{"compound": "Ge2Si3", "space_group": "C2/m", "system": "+1% biaxial strain in the (001) plane", "method": "r2SCAN", "atomic volume [Å³/atom]": 21.4}
{"compound": "HgSiNAs", "space_group": "P3m1", "method": "PBE", "volumetric mass density [g cm⁻³]": 6.813, "mean nearest-neighbour (NN) spacing [angstrom]": 2.039, "unit cell dimension a [angstrom]": 3.760, "unit-cell parameter c [angstrom]": 6.323, "average nearest-neighbor distance at the 4-coordinate As site [angstrom]": 2.484}
{"compound": "cubic perovskite RbBiO3", "space_group": "Pm-3m", "system": "with the lattice vectors of CsBiO3", "method": "PBEsol", "N(E) within ~0.2 eV of EF [states/eV per atom]": 0.515}
{"compound": "ordered Sc0.6Ga0.4N", "space_group": "C2/m", "method": "PET-OMAD-S (machine-learned potential)", "remark": "without LO-TO splitting", "highest Γ-point phonon frequency [cm-1]": 618}